With DFT-PBEsol, we obtain for the (010) surface of ordered Ge0.5Si0.5O2 in Cmmm (film 12.3 angstroms in thickness) an ionization potential of 7.82 eV.

With DFT-PBEsol, we obtain for the (010) surface of In3AgNa2S6 in C2/m (film 5.7 angstroms in thickness) an ionization potential of 4.09 eV.